According to HSE06 on r²SCAN+rVV10 geometries, tetragonal (P42/nmc) HfO2 with Mn on 3.12% of the cation sites and compensating vacancies on 1.56% of the O sites (stress-free, one quasi-random Hf31MnO63 cell) (remark: not checked against measurements) has a theoretical band gap (counting any defect levels) of 4.47 eV.
According to RPBE//rev-vdW-DF2, TiBr4 (Pa-3) (remark: on a k-mesh that can miss the band edges) has a theoretical band gap of 2.70 eV.
According to HSE06 on r²SCAN+rVV10 geometries, rutile TiO2–SnO2 with (110) superlattice ordering (1/3 cation-layer stacking, stress-free, Pm symmetry) (remark: not checked against measurements) has a theoretical band gap of 3.31 eV.
According to LDA, Y-substituted AlN in the rocksalt structure (Y cation-site fraction 16.7%) (zero pressure, one Al40Y8N48 SQS) (remark: the same calculation in HSE06 missed its lab check) has a theoretical band gap (counting any defect levels) of 1.90 eV.
At the DD-PBE0 on r²SCAN+rVV10 geometries level, rutile-type TiO2 with 1 Hf substituted for Ti per 8 formula units ((110) film clamped to the lattice of IrO2, space group Imm2) (remark: not checked against measurements; functionals give different space groups; for one orientation of the dopants) shows a theoretical band gap of 3.34 eV.
At the HSE06 on r²SCAN+rVV10 geometries level, the tetragonal polymorph of Hf0.5Zr0.5O2 (P42/nmc) with titanium replacing 12.5% of the host cations (in-plane lattice fixed to the polar phase's (001) plane at 0% biaxial strain, most stable orientation of this phase, one Hf14Zr14Ti4O64 special quasirandom structure) (remark: not checked against measurements; the tetragonal cell is distorted, and is tetragonal only on average) shows a theoretical band gap (counting any defect levels) of 5.02 eV.
At the PBEsol level, perovskite-structured LaLuO3 ((001) epitaxial film at a biaxial misfit strain of -3%, P21/m phase) (remark: not checked against measurements; 4f levels left out) shows a theoretical band gap of 4.48 eV.
According to HSE06 on r²SCAN+rVV10 geometries, rutile TiO2 with 2 Ga for Ti and 1 O vacancy in 8 formula units (lowest arrangement found, (110) film at +2% biaxial strain, space group P1) (remark: not checked against measurements; for one orientation of the dopants) has a theoretical band gap of 3.74 eV.
According to HSE06 on r²SCAN+rVV10 geometries, o-Hf0.5Zr0.5O2 (Pca2₁, polar) ((111) film, -1% biaxial strain, Hf16Zr16O64 SQS cell, homogeneous polarization switching via Pbcm with O crossing the cation planes) has a theoretical band gap (at the transition state) of 5.72 eV.
According to PBEsol, wurtzite-type AlN with scandium substituted on 33.3% of the cation sites ((0001) layer biaxially strained by -2%, one Al32Sc16N48 quasirandom cell, no configurational averaging) (remark: the same calculation in HSE06 missed its lab check) has a theoretical band gap (counting any defect levels) of 3.48 eV.
According to LDA, antipolar ZrO2 (orthorhombic, Pbca, No. 61) with site occupancies of 12.5% Nb (cation) and 6.25% N (anion) (zero pressure, one Zr28Nb4O60N4 SQS) (remark: not checked against measurements) has a theoretical band gap (counting any defect levels) of 2.45 eV.
At the HSE06 on r²SCAN+rVV10 geometries level, monolayer SnS2 on a polar monolayer of CuInP2Se6 (√3×√3 on 1×1 cells, rotated by 30°, the polar layer strained to fit, the polar layer's dipole towards SnS2, which lies on its side with the Cu) (remark: not checked against measurements) shows a theoretical band gap of 1.12 eV.